Calculated properties

With DFT (PBE), we obtain for a (0001)-oriented surface of epsilon-Mn (12.0-Å-thick slab) (remark: doubtful) a mean nearest-neighbour distance of 2.377 Å, an extent of the slab's atomic coordinates along the surface normal of 9.873 Å and a smallest interatomic separation of 2.360 Å. With DFT (PBEsol), we obtain for a (001) film of MoPt2 (about 12 Å thick, with Ni for the outermost Pt) a mean nearest-neighbour distance of 2.604 Å, a thickness excluding van der Waals radii of 10.54 Å and a distance from a substituted site to the nearest host atom in the film of 2.494 Å. With DFT (PBE), we obtain for the (10-10) surface of Hf5ZrN6 in P-62m (4.7 Å film) a mean nearest-neighbour distance of 2.109 Å, an extent of the slab's atomic coordinates along the surface normal of 2.990 Å and a smallest interatomic separation of 2.050 Å. Calculations on a (0001)-oriented surface of Pb2W in P6222, No. 180 (5.0-Å-thick slab) with DFT (PBEsol) yield a mean nearest-neighbour distance of 2.793 Å, an extent of the slab's atomic coordinates along the surface normal of 3.222 Å and a smallest interatomic separation of 2.793 Å. Calculations on a (10-10)-oriented surface of AlNiZr in P-62m, No. 189 (17.7-Å-thick slab) with DFT (PBEsol) yield a mean nearest-neighbour distance of 2.538 Å, an extent of the slab's atomic coordinates along the surface normal of 16.36 Å and a smallest interatomic separation of 2.422 Å. With DFT (PBEsol), we obtain for a (10-10)-oriented surface of wurtzite AlP (13.4-Å-thick slab) a mean nearest-neighbour distance of 2.333 Å, an extent of the slab's atomic coordinates along the surface normal of 11.56 Å and a smallest interatomic separation of 2.254 Å. Calculations on a 2D sheet of HfSe8VZr2 in C2/m, No. 12 (layer count 1) with PBE+D3(BJ) yield a mean nearest-neighbour distance of 2.599 Å, a thickness excluding van der Waals radii of 3.273 Å, a unit cell dimension a of 6.298 Å and a length of lattice vector b of 7.291 Å. With DFT (PBE), we obtain for a (110)-oriented surface of CsCl-type CoGa (4.1-Å-thick slab) a mean nearest-neighbour distance of 2.519 Å, an extent of the slab's atomic coordinates along the surface normal of 2.404 Å and a smallest interatomic separation of 2.519 Å. With DFT (r2SCAN), we obtain for the (001) surface of tetragonal scheelite BiVO4 in I41/a (11.6 Å film) a mean nearest-neighbour distance of 1.823 Å and an extent of the slab's atomic coordinates along the surface normal of 10.44 Å. Calculations on a 2D sheet of CuO2Sn in P4mm, No. 99 (layer count 1) with PBE+D3(BJ) yield a mean nearest-neighbour distance of 2.019 Å, a thickness excluding van der Waals radii of 1.545 Å and a unit cell dimension a of 3.818 Å. With DFT (PBEsol), we obtain for a (100)-oriented surface of Ge4NbRe in C2/m, No. 12 (4.1-Å-thick slab) a mean nearest-neighbour distance of 2.643 Å, an extent of the slab's atomic coordinates along the surface normal of 2.645 Å and a smallest interatomic separation of 2.619 Å. With DFT (r2SCAN), we obtain for a (001)-oriented surface of rock-salt PbSe in Fm-3m, No. 225 (6.2-Å-thick slab) a mean nearest-neighbour distance of 2.789 Å, an extent of the slab's atomic coordinates along the surface normal of 2.833 Å and a smallest interatomic separation of 2.789 Å.